Simulation summary

- gaseous PH3, at 10 Pa with 100 Pa N2 as the bath gas: unimolecular rate theory on r2SCAN-D4//PBE0-D3(BJ) (remark: the same calculation in ωB97M-V missed its lab check on main-group rates) log10 of an upper bound on the total one-step unimolecular decomposition rate in s⁻¹ (100 °C) -35.0, log10 of an upper bound on the total one-step unimolecular decomposition rate in s⁻¹ (200 °C) -25.3, log10 of an upper bound on the total one-step unimolecular decomposition rate in s⁻¹ (300 °C) -19.0, log10 of an upper bound on the total one-step unimolecular decomposition rate in s⁻¹ (400 °C) -14.6
- gaseous WOBr, at 10 Pa with 100 Pa N2 as the bath gas: unimolecular rate theory on PBE0-D3(BJ) (remark: the same calculation in ωB97M-V missed its lab check on main-group rates; spin-orbit coupling is treated only roughly; a ground state's spin is unsure) log10 of an upper bound on the total one-step unimolecular decomposition rate in s⁻¹ (100 °C) -45.7, log10 of an upper bound on the total one-step unimolecular decomposition rate in s⁻¹ (200 °C) -34.0, log10 of an upper bound on the total one-step unimolecular decomposition rate in s⁻¹ (300 °C) -26.5, log10 of an upper bound on the total one-step unimolecular decomposition rate in s⁻¹ (400 °C) -21.2
- gaseous SiI4, at 10 Pa with 100 Pa N2 as the bath gas: unimolecular rate theory on ωB97M(2)//PBE0-D3(BJ) (remark: the same calculation in ωB97M-V missed its lab check on main-group rates) log10 of an upper bound on the total one-step unimolecular decomposition rate in s⁻¹ (100 °C) -21.7, log10 of an upper bound on the total one-step unimolecular decomposition rate in s⁻¹ (200 °C) -14.2, log10 of an upper bound on the total one-step unimolecular decomposition rate in s⁻¹ (300 °C) -9.4, log10 of an upper bound on the total one-step unimolecular decomposition rate in s⁻¹ (400 °C) -6.2, temperature at which an upper bound on the total one-step unimolecular decomposition rate reaches 0.01 s⁻¹ 605 °C
- gaseous Al(hfac)I2, 10 Pa in 100 Pa of N2, hfac: hexafluoroacetylacetonate: unimolecular rate theory on PBE0-D3(BJ) (remark: the same calculation in ωB97M-V missed its lab check on main-group rates) log10 of an upper bound on the total one-step unimolecular decomposition rate in s⁻¹ (100 °C) -22.1, log10 of an upper bound on the total one-step unimolecular decomposition rate in s⁻¹ (200 °C) -13.9, log10 of an upper bound on the total one-step unimolecular decomposition rate in s⁻¹ (300 °C) -8.5, log10 of an upper bound on the total one-step unimolecular decomposition rate in s⁻¹ (400 °C) -4.7, temperature at which an upper bound on the total one-step unimolecular decomposition rate reaches 0.01 s⁻¹ 500 °C
- gaseous CH2CHCHCH2, at 10 Pa with 100 Pa N2 as the bath gas: unimolecular rate theory on CCSD(T)//PBE0-D3(BJ) (remark: the same calculation in ωB97M-V missed its lab check on main-group rates; faster routes may be missing) log10 of an upper bound on the total one-step unimolecular decomposition rate in s⁻¹ (100 °C) -41.9, log10 of an upper bound on the total one-step unimolecular decomposition rate in s⁻¹ (200 °C) -29.3, log10 of an upper bound on the total one-step unimolecular decomposition rate in s⁻¹ (300 °C) -21.1, log10 of an upper bound on the total one-step unimolecular decomposition rate in s⁻¹ (400 °C) -15.3
- gaseous HBr, at 10 Pa with 100 Pa N2 as the bath gas: unimolecular rate theory on ωB97M(2)//PBE0-D3(BJ) (remark: the same calculation in ωB97M-V missed its lab check on main-group rates) log10 of an upper bound on the total one-step unimolecular decomposition rate in s⁻¹ (100 °C) -43.0, log10 of an upper bound on the total one-step unimolecular decomposition rate in s⁻¹ (200 °C) -32.5, log10 of an upper bound on the total one-step unimolecular decomposition rate in s⁻¹ (300 °C) -25.6, log10 of an upper bound on the total one-step unimolecular decomposition rate in s⁻¹ (400 °C) -20.8
- gaseous CH3CHNCH3, 10 Pa in 100 Pa of N2: unimolecular rate theory on ωB97M-V//PBE0-D3(BJ) (remark: this method missed its lab check on main-group rates; faster routes may be missing) log10 of an upper bound on the total one-step unimolecular decomposition rate in s⁻¹ (100 °C) -24.8, log10 of an upper bound on the total one-step unimolecular decomposition rate in s⁻¹ (200 °C) -15.6, log10 of an upper bound on the total one-step unimolecular decomposition rate in s⁻¹ (300 °C) -9.6, log10 of an upper bound on the total one-step unimolecular decomposition rate in s⁻¹ (400 °C) -5.6, temperature at which an upper bound on the total one-step unimolecular decomposition rate reaches 0.01 s⁻¹ 530 °C
- gaseous Al(CH3)ClF, at 10 Pa with 100 Pa N2 as the bath gas: unimolecular rate theory on PBE0-D3(BJ) (remark: the same calculation in ωB97M-V missed its lab check on main-group rates) log10 of an upper bound on the total one-step unimolecular decomposition rate in s⁻¹ (100 °C) -29.9, log10 of an upper bound on the total one-step unimolecular decomposition rate in s⁻¹ (200 °C) -19.9, log10 of an upper bound on the total one-step unimolecular decomposition rate in s⁻¹ (300 °C) -13.6, log10 of an upper bound on the total one-step unimolecular decomposition rate in s⁻¹ (400 °C) -9.3, temperature at which an upper bound on the total one-step unimolecular decomposition rate reaches 0.01 s⁻¹ 715 °C